- TiSi (space group Pnma, orthorhombic), Ge-on-Si substitution: PBEsol + defect scattering theory (remark: not checked against measurements; only the initial slope, as a whole at.% may add far less) residual resistivity in the dilute limit (averaged over directions) 0.851 μΩ cm per at.%
- m-HfO2, C-on-O substitution, O site type: 3 × Hf at mean 2.08 Å, spin polarization 1 μB at q = +1 and 0 μB at q = 0, metastable minimum used for q = 0: r2SCAN (remark: it has rearranged away from the named sites; one charge is never the lowest (negative U)) mass-weighted displacement ΔQ between the charge states (+1/0) 4.96 amu^½ Å, largest displacement of an atom between the charge states (+1/0) 0.48 Å
- amorphous In-Zn mixed oxide with a molar In-to-Zn ratio of 1:5, In atom (bonded to 6 O; 3.80 Å from the defect) at an O vacancy (charge +2; the missing O was bonded to 3 In; nearest metals In at 2.1 Å, In at 2.3 Å, In at 2.9 Å, Zn at 2.9 Å and Zn at 3.1 Å): HSE06 on r²SCAN geometries (remark: such values missed their lab check, which had only other elements; a learned potential made the glass; includes a lasting rearrangement of the glass) quadrupole coupling C_Q of ¹¹⁵In -145 MHz
- the second transition state in the aqueous cleavage of the Si-C bond of Si(OH)3-CH2SiH3 (a cluster model of SiC or SiCO) by F⁻, 2 further explicit waters, etchant at 1 mol/L, associative path; at this point: Si-C breaks and H transfer: B3LYP-D4/C-PCM Si-C distance (bond to the leaving group) 2.808 Å, magnitude of the imaginary frequency 320 cm-1
- Cu substituting for Sc at the Σ5 (310)[001] symmetric tilt grain boundary in L12 Al3Sc, one solute atom per 1.06 nm²: RPBE (remark: not checked against measurements) Rice-Wang change in the work of separation per solute atom (negative if embrittling) (solute left where the cleavage finds it) -0.11 eV
- amorphous Ga-Zn mixed oxide with a molar Ga-to-Zn ratio of 2:1, Zn atom (bonded to 3 O; to 4 O without the defect; 2.48 Å from the defect) at an O vacancy holding one H (charge -1; as H on metal; the missing O was bonded to 2 Ga and 2 Zn; nearest metals Ga at 1.1 Å, Ga at 1.7 Å, Zn at 2.5 Å, Ga at 3.2 Å and Zn at 3.4 Å): HSE06 on r²SCAN geometries (remark: such values missed their lab check; a learned potential made the glass; metals trap two of the electrons, and in HSE06 such forms are almost never as stable as charge +1; includes a lasting rearrangement of the glass) quadrupole coupling C_Q of ⁶⁷Zn 43.2 MHz
- substrate-free 1L 2H-WS2 containing an intralayer W interstitial: HSE06 (remark: a further charge may be stable) most stable charge with Fermi level in mid gap 0.00 e, highest stable charge 1 e, lowest stable charge 0.00 e
- an isolated pair of neutral Sc and Zn atoms, lowest electronic state found, head-on collision, by centre-of-mass energy: scalar-relativistic Hartree-Fock (remark: not checked against measurements) distance of closest approach (at 3 eV) 2.067 Å, distance of closest approach (at 10 eV) 1.626 Å, distance of closest approach (at 30 eV) 1.288 Å, distance of closest approach (at 100 eV) 0.975 Å, distance of closest approach (at 300 eV) 0.726 Å, distance of closest approach (at 1000 eV) 0.519 Å
- RuCl2(CO)* → RuCl(CO)* + Cl* on the Al-terminated RuAl(100) surface: r²SCAN+rVV10//rev-vdW-DF2 (remark: the same calculation in rev-vdW-DF2 missed its lab check) activation barrier from the adsorbed reactant 0.21 eV
- the gas-phase dissociation PdF4⁻ → PdF3 + F⁻: ωB97M-V//ωB97X-D3(BJ) (remark: not checked against measurements) dissociation energy at 0 K 4.37 eV
- single In atom on freestanding graphene containing a V6 pore (one missing hexagon): rev-vdW-DF2 on r²SCAN+rVV10 geometries (remark: the same calculation in r2SCAN+rVV10 missed its lab check) binding energy (at its deepest site, against the free atom, positive if bound) 5.44 eV, energy relative to an adatom on the pristine sheet (at its deepest site) -4.50 eV
- amorphous oxide with a metal composition of In:Ga:Zn = 2:3:1, Ga atom (neighbours O at 1.82, 1.84 and 1.85 Å; nearest metal In at 2.96 Å; 2.19 Å from the defect) at an O vacancy holding one H (charge 0; as H on metal; the missing O was bonded to 2 In and 2 Ga; nearest metals In at 1.7 Å, Zn at 1.8 Å, Ga at 2.2 Å, Ga at 3.2 Å and Ga at 3.6 Å): r2SCAN (remark: not checked against measurements; a learned potential made the glass; it may ionize in a larger cell; this method's Ga and In couplings were 30 to 70% too small in two measured radicals; the isotropic part lacks core polarization; this form is never the stable one in HSE06) isotropic ⁶⁹Ga hyperfine coupling 625 MHz, principal ⁶⁹Ga hyperfine value (smallest in size) 581 MHz, principal ⁶⁹Ga hyperfine value (middle in size) 588 MHz, principal ⁶⁹Ga hyperfine value (largest in size) 707 MHz
- TaB (space group Cmcm, orthorhombic): PBEsol (remark: not checked against measurements) squared Drude plasma energy (along a) 19.7 eV², squared Drude plasma energy (along b) 29.3 eV², squared Drude plasma energy (along c) 29.8 eV²
- Zr (space group P63/mmc, hexagonal), slip by 1/3[-12-10] on (10-11): r2SCAN (remark: not checked against measurements) unstable stacking fault energy (also relaxed sideways) 670 mJ/m², fraction of the slip at the energy's maximum (also relaxed sideways) 0.5
- amorphous In-Zn mixed oxide with a molar In-to-Zn ratio of 1:1, Zn atom (bonded to 4 O; 3.48 Å from the defect) at an O vacancy holding one H (charge -1; as H on metal; the missing O was bonded to 2 In and 1 Zn; nearest metals In at 1.9 Å, Zn at 2.1 Å, In at 2.2 Å, In at 3.2 Å and Zn at 3.6 Å): LAK on r²SCAN geometries (remark: such values missed their lab check; a learned potential made the glass; the structure isn't a minimum in HSE06; it may ionize in a larger cell; metals trap two of the electrons, and in HSE06 such forms are almost never as stable as charge +1) quadrupole coupling C_Q of ⁶⁷Zn 12.1 MHz
- Ta2O5 glass, one H2O molecule, transition state at a single cell's bottleneck: centre to nearest atom of the empty glass 1.58 Å, shortest guest–glass separation H···O 1.45 Å: r²SCAN+rVV10 (remark: a learned potential made the glass; bonds of the glass change; for the intact gas, which may also react with the glass; the gas reacts beyond the saddle; one of the path's saddles is unconfirmed, so the barrier may be too low; a lower path may be missing) harmonic wavenumber of the guest with the glass held still (highest mode) 3630 cm-1, harmonic wavenumber of the guest with the glass held still (2nd highest mode) 2970 cm-1, harmonic wavenumber of the guest with the glass held still (3rd highest mode) 1460 cm-1, harmonic wavenumber of the guest with the glass held still (4th highest mode) 1190 cm-1, harmonic wavenumber of the guest with the glass held still (5th highest mode) 760 cm-1, harmonic wavenumber of the guest with the glass held still (6th highest mode) 590 cm-1
- (101) surface of α-cristobalite SiO2 bearing 2.4 trimethylsiloxy and 2.4 OH groups per square nanometer, O atom (in O2; bonded to O, and to Si of the surface) of reacted O2 (turned into CH3O2 (with CH3 from the slab, on Si)), areal coverage of 0.61 per square nanometer: HSE06 ΔSCF on r²SCAN+rVV10 geometries (remark: not checked against measurements; one of several forms of this termination; other products may be lower; less sure, as electrons probably drifted into a level that the hole pulls down) core-level O 1s binding-energy shift (relative to O bonded to 2 H in gaseous H2O) -1.87 eV
- single Rh adatom at a B-type step on Rh(111) with 50% Sb in the edge row, at every other site: PBEsol (remark: the same calculation in r2SCAN+rVV10 missed its lab check on barriers; the adatom is metastable, as it's lower once it enters or rearranges the surface; the added element's arrangement is assumed) hopping barrier on the upper terrace 0.213 eV, hopping barrier along the step's foot 0.666 eV, barrier for descending the step by a hop, from its upper edge 0.773 eV, Ehrlich-Schwoebel barrier by a hop (descent saddle less terrace saddle) 0.761 eV, barrier for descending the step by exchange, from its upper edge 0.339 eV, Ehrlich-Schwoebel barrier by exchange (descent saddle less terrace saddle) 0.327 eV
- gas-phase dissociative electron attachment e⁻ + TaCl2(OEt) → TaCl2 + OEt⁻: r²SCAN-D4//ωB97X-D3(BJ) (remark: not checked against measurements; a ground state's spin is unsure) thermochemical threshold energy at 0 K 3.43 eV
- aqueous conversion of [Fe(C2H8N2)(OH)(H2O)3]²⁺ (octahedral, sextet, ligand bound by 2 amine N) to [Fe(C2H9N2)(OH)2(H2O)3]²⁺ (octahedral, sextet, ligand bound by 1 amine N, protonated at amine N), balanced by liquid water; ligand, in any protonation state: ethylenediamine: ωB97M-V/SMD//B3LYP-D4 with no outer waters (remark: not checked against measurements) standard Gibbs energy change at 25 °C 20.0 kJ/mol
- hydroxylated (001) face of anatase-phase TiO2 bearing 4.7 terminal OH groups per square nanometer, surface O atom (bonded to H and Ti, and to Ti of the adsorbate; 0.4 Å above the adsorbate-free surface's top heavy atom) beside the adsorbed product of the step O-H* + TiCl4 → O-TiCl3* + HCl, areal coverage of 0.78 per square nanometer: r²SCAN+rVV10 (remark: the real surface's full reconstruction is left out; the product may have lower forms) bond length O-H 0.96 Å, bond length O-Ti 1.96 Å, bond length O-Ti (to the adsorbate) 1.98 Å
- H–O bond scission of OH* to H* + O* over Mo(110): r²SCAN+rVV10//rev-vdW-DF2 (remark: the same calculation in rev-vdW-DF2 missed its lab check) activation barrier from the adsorbed reactant 0.69 eV
- Cl on O's site in amorphous InGaZnO4, charge -1, as a chloride ion, with two electrons trapped near it, with Cl bonded to Ga at 2.41 Å, Ga at 2.43 Å, In at 2.61 Å: r2SCAN (remark: a learned potential made the glass) highest harmonic wavenumber of the defect's atoms, with the host held 256 cm-1, Bader charge of that Cl -0.65 e
- 3C-SiC, Cl-on-C substitution, 3C polytype, charge +2, spin 1/2, about Td symmetry, nucleus: C with 4 Si at 1.87 to 1.89 Å, 3.57 Å from the atom with the most spin, mean of 6 alike: r²SCAN on HSE06 geometries (remark: the cell is far too small for this state; in a test radical the isotropic part was over 25% off the all-electron value) isotropic ¹³C hyperfine coupling a 17.8 MHz, axial ¹³C hyperfine coupling b (A∥ = a + 2b) -0.03 MHz
- Σ11 (7 7 10)/(1 1 14)[1-10] asymmetric tilt grain boundary in bcc Ta: RPBE (remark: not checked against measurements; a lower structure may exist; may depend on the cell's size) work of separation 3.82 J/m²
- TaC (space group Fm-3m), interstitial Ag: PBEsol on r²SCAN geometries (remark: not checked against measurements; it pushes an atom of C off its site) solution energy (against bulk Ag) 10.42 eV
- theta-Al2O3, Cl interstitial defect, in the most stable geometry along its diffusion pathway: PBEsol (remark: not checked against measurements) lowest principal value of the elastic dipole (positive if it expands the crystal) (charge -1, Fermi level at the valence band top) 3.4 eV, middle principal value of the elastic dipole (positive if it expands the crystal) (charge -1, Fermi level at the valence band top) 26.4 eV, highest principal value of the elastic dipole (positive if it expands the crystal) (charge -1, Fermi level at the valence band top) 36.3 eV
- gaseous MoCpF2, name: (cyclopentadienyl)difluoromolybdenum: binary-encounter-Bethe (BEB) theory on Hartree-Fock orbitals with an ωB97M-V threshold (remark: not checked against measurements; Hartree-Fock's electronic state may differ from DFT's; a ground state's spin is unsure) total electron-impact ionization cross section at 50 eV 14.5 Å², total electron-impact ionization cross section at 70 eV 15.9 Å², total electron-impact ionization cross section at 100 eV 16.1 Å², total electron-impact ionization cross section at 200 eV 13.5 Å², total electron-impact ionization cross section at 500 eV 8.29 Å², total electron-impact ionization cross section at 1000 eV 5.13 Å²
- polar orthorhombic (Pca21) HfO2 with La on 12.5% of the cation sites and W on 6.25% of the cation sites, stress-free, one quasi-random Hf26La4W2O64 cell, single domain, axis 1 the long one and 3 along the polarization as counted from fluorite: PBEsol (remark: not checked against measurements) elastic constant C11 278 GPa, elastic constant C22 331 GPa, elastic constant C33 336 GPa, elastic constant C23 126 GPa, elastic constant C13 95 GPa, elastic constant C12 119 GPa
- gas-phase dissociative electron attachment e⁻ + SiMe2(OSiMe3)2 → CH3Si(O)(CH3)OSi(CH3)3 + SiMe3⁻, parent molecule: octamethyltrisiloxane: B2GP-PLYP-D3(BJ)//ωB97X-D3(BJ) (remark: not checked against measurements) thermochemical threshold energy at 0 K 5.19 eV
- gaseous IrOF2⁺, singlet, cation of: difluorooxoiridium: ωB97X-D3(BJ) Hirshfeld charge on the Ir atom 1.01 e, Hirshfeld charge on the O atom 0.07 e, Hirshfeld charge on each F atom -0.04 e
- O vacancy holding one H in amorphous Ga-Zn oxide (Ga:Zn = 1:5), -1 charge state, H–Zn and H–Ga bond lengths 1.61 and 1.84 Å, shortest H···O distance 2.44 Å: r2SCAN (remark: a learned potential made the glass; this method's wavenumbers just missed their lab check) highest harmonic wavenumber of H 1655 cm-1, Bader charge of H -0.45 e